First-principles data

formula; case; functional; ΔEf [eV/atom]
Ge4Te3Se; freestanding sheet; PET-OMAD-S (machine-learned potential); 0.0